Ca2LaTaO6 (R-3), biaxial ε∥ = +0.8%, (0001) plane by r2SCAN+rVV10 => energy relative to the unstrained structure 1.763 meV per atom, mean biaxial stress (tension positive) 2.465 GPa